First-principles data

Compound	Symmetry	Case	Functional	Remark	Result
AlGa<sub>2</sub>Y<sub>6</sub>	P-62m	neutral Al-on-Y antisite (11-fold site), 27-atom cell	DFT (PBEsol)	-	density of states within about 0.4 eV of the Fermi energy 1.120 states/eV per atom
FePSe	P21/c	(001) surface, 10.6 Å film	r2SCAN+rVV10	-	surface energy per unit area 0.90 J/m²
GaNi<sub>4</sub>Sr<sub>2</sub>Ge	P2<sub>1</sub>/m	-	PET-OMat-S (machine-learned potential)	-	atomic volume 19.5 Å3/atom
beta-zirconium monosilicide	Cmcm	Bi incorporated on the Si sublattice, 1 in 12	hybrid DFT (HSE06)	-	substitution energy E<sub>sub</sub> 3.07 eV
orthorhombic cobalt diselenide(010) slab	Pnnm	14.3 Å film	DFT (r2SCAN)	-	mean nearest-neighbour distance 2.327 Å; extent of the slab's atomic coordinates along the surface normal 13.29 Å; closest atom–atom distance 2.235 Å
Zn<sub>4</sub>BeS<sub>3</sub>Te<sub>2</sub>(11-20) slab	R3m	3.9 Å film	DFT (r2SCAN)	-	surface energy per unit area 0.17 J/m²
Be2SnSiP4	I-4	In substituting for Si, 1 in 5	DFT (r2SCAN)	-	calculated largest gap near E<sub>F</sub> 1.202 eV; calculated gap between the highest occupied and lowest unoccupied levels 0.000 eV
InPdHf	P-62m	-	DFT (r2SCAN)	-	calculated band gap 0.00 eV
Sr2Zn3O5	-	(010) film, about 8 Å thick (on the ordered crystal's own axes)	vdW-DF3-opt1	-	ionization potential (IP) 4.67 eV
Mg<sub>4</sub>AsSe<sub>2</sub>I	I-4	-	PET-OMat-S (machine-learned potential)	-	atomic volume 29.4 Å3/atom
ZnTiSc<sub>2</sub>N	P4/mmm	-	r2SCAN+rVV10	-	density of states within about 0.4 eV of the Fermi energy 0.491 states/eV per atom
Cd<sub>2</sub>PbSe<sub>3</sub>	C2/c	neutral vacancy on the Cd sublattice (site 1 of 2), 36-atom cell, from the pure elements	hybrid DFT (HSE06)	doubtful: it includes the strain energy of another functional's geometry	formation enthalpy 2.38 eV
Al<sub>6</sub>Cu<sub>2</sub>AgNi(010) slab	Cm	8.2 Å film	DFT (LDA)	-	WF 4.60 eV
IrBa(11-20) slab	P6<sub>3</sub>/mmc	7.9 Å film	DFT (PBEsol)	doubtful	density of states within about 0.2 eV of the Fermi energy 0.602 states/eV per atom
BaZrN2	-	(100) film, about 10 Å thick, with Sr for the outermost Ba	DFT (PBEsol)	-	ionization potential (IP) 2.90 eV
NiZr<sub>3</sub>Hf<sub>3</sub>Sb<sub>2</sub>	P31m	neutral interstitial H, 27-atom cell	DFT (r2SCAN)	-	maximum change in position of a host atom 0.037 Å
Al<sub>5</sub>Ni<sub>2</sub>Ti	P2/m	Ga incorporated on the Al sublattice (site 3 of 4), 1 in 20	DFT (r2SCAN)	-	a-axis lattice constant 4.596 Å; unit-cell edge length b 5.555 Å; c 4.642 Å; average nearest-neighbor distance at the 12-coordinate dopant site 2.719 Å; change in cell volume per atom 0.048 %
SnCu<sub>2</sub>LaSb(110) slab	P4/nmm	4.4 Å film	hybrid DFT (HSE06)	-	calculated band gap 0.00 eV
KPO<sub>2</sub>F<sub>2</sub> (potassium difluorophosphate)	Pnma	neutral O self-interstitial, 24-atom cell, from the pure elements	r2SCAN+D3(BJ)	doubtful: it relaxed to a cell whose proportions differ from the given one's by over 8%	formation enthalpy 1.94 eV
ScRhCuAl	F-43m	Pd substituting for Rh, 1 in 8	DFT (r2SCAN)	-	density of states within about 0.4 eV of the Fermi energy 0.504 states/eV per atom
Pt<sub>2</sub>SrGe(10-10) slab	P6<sub>3</sub>/mmc	7.5 Å film	r2SCAN+SOC	-	WF 3.63 eV
Pt<sub>5</sub>IrLa<sub>8</sub>	I-4	-	DFT (PBEsol)	-	heat of formation -0.91 eV/atom
Co6Ni3Cu	Amm2	neutral Co vacancy (next to 7 Co, 1 Cu and 4 Ni), 30-atom cell	HISS	doubtful: the cells may be in different spin or electronic states, so their differences needn't come from the stated change	density of states within about 0.4 eV of the Fermi energy 0.231 states/eV per atom; degree of spin polarisation around E<sub>F</sub> -12.57 %; total magnetization of the cell 40.54 Bohr magnetons; highest spin magnetic moment among all atomic sites 2.272 Bohr magnetons
Nb<sub>3</sub>ZrCN<sub>3</sub>(11-20) slab	P3m1	6.1 Å film	MS-B86bl	-	density of states within about 0.2 eV of the Fermi energy 0.599 states/eV per atom
Cd<sub>2</sub>KF<sub>5</sub>	Immm	O incorporated on the F sublattice (3-fold site), 1 in 20	r2SCAN+D4	-	total magnetization of the cell 1 Bohr magnetons; highest spin magnetic moment among all atomic sites 0.868 Bohr magnetons
AgMg<sub>2</sub>Ca<sub>3</sub>(110) slab	P4/mmm	10.5 Å film	DFT (r2SCAN)	-	surface energy per unit area 0.62 J/m²
Mg2YAs2	-	(11-20) film, about 11 Å thick (on the ordered crystal's own axes), with In for the outermost Mg	HISS+SOC	-	calculated band gap 0.00 eV
Cr<sub>2</sub>Mo<sub>3</sub>N<sub>5</sub>	P-6m2	neutral interstitial C, 40-atom cell	MS-PBEl	-	density of states within about 0.4 eV of the Fermi energy 0.650 states/eV per atom
V<sub>3</sub>NbTa<sub>4</sub>C<sub>4</sub>	P3m1	neutral vacancy on the Ta sublattice (site 3 of 4), 48-atom cell	DFT (r2SCAN)	-	calculated gap between the highest occupied and lowest unoccupied levels 0.000 eV
FeCrLa<sub>2</sub>B<sub>8</sub>	Amm2	-	DFT (PBEsol)	-	atomic volume 10.5 Å3/atom
PbRuO3	P21/m	-	HSE06+D3	-	average distance d<sub>avg</sub> from Ru to the 6 nearest atoms 2.006 Å
Ga<sub>4</sub>Zn<sub>2</sub>Ag<sub>5</sub>(100) slab	C2/m	9.2 Å film	DFT (r2SCAN)	-	WF 4.55 eV